Simulation summary

quartz (silica) (space group P3_221, no. 154), complex formed by P incorporated on the Si sublattice and a H interstitial, charge +1, spin 1/2, about C1 symmetry, nucleus: O with 2 Si at 1.61 to 1.63 Å, 2.85 Å from the atom with the most spin by HSE06 hybrid DFT (remark: this charge is never the stable one) => smallest-magnitude principal value of the ¹⁷O hyperfine tensor -3.12 MHz, ¹⁷O principal hyperfine coupling constant (middle by magnitude) -3.19 MHz, ¹⁷O A-tensor eigenvalue of largest magnitude -9.30 MHz, core spin-polarisation contribution to A_iso(¹⁷O) 1.29 MHz
ferroelectric orthorhombic hafnium oxide, F incorporated on the O sublattice, charge 0, spin 1/2, on the O site with 3 Hf at a mean 2.10 Å, about C1 symmetry, nucleus: O with 3 Hf at 2.03 to 2.17 Å, 2.17 Å from the atom with the most spin by HSE06 hybrid DFT (remark: this charge is never the stable one; the electron may be partly the host's own) => smallest-magnitude principal value of the ¹⁷O hyperfine tensor -8.14 MHz, ¹⁷O principal hyperfine coupling constant (middle by magnitude) -8.42 MHz, ¹⁷O A-tensor eigenvalue of largest magnitude -24.6 MHz, core spin-polarisation contribution to A_iso(¹⁷O) 3.78 MHz